r2SCAN with the coupling to phonons run on Ti8CN3 (space group Cmmm), spin-orbit: if heavy finished: Sommerfeld coefficient γ in r2SCAN, with any correction for spin-orbit coupling = 16.39 mJ/(mol K²)
r2SCAN run on Al3Ti5C (space group P63/mcm) finished: volume = 15.3 Å³/atom
r2SCAN run on FeGe (space group C2/m) finished: shear modulus = 67 GPa, Young's modulus = 168 GPa
r2SCAN run on Janus SnSeS finished: electron-phonon coupling λ with 0.1 electrons per atom in r2SCAN = 1.01, logarithmic mean energy of the phonons that couple with 0.1 electrons per atom in r2SCAN = 14.1 meV, superconducting temperature by anisotropic theory with 0.1 electrons per atom in r2SCAN = 11.5 K, superconducting temperature with 0.1 electrons per atom in r2SCAN = 11.9 K
r2SCAN run on Sr2GeS4 (space group Ama2), (010) surface finished: surface energy = 0.51 J/m2
r2SCAN run on PtMo (space group Pmma), (1 0 1) facet finished: work function = 4.38 eV
HSE06+D3 run on TlLiTe (space group P4/nmm) finished: calculated least direct gap = 1.76 eV, density = 7.16 g/cm³, energy above competing phases = 7 meV/atom
r2SCAN+rVV10 run on In2Te2S (space group Cc) finished: volume = 33.0 Å³/atom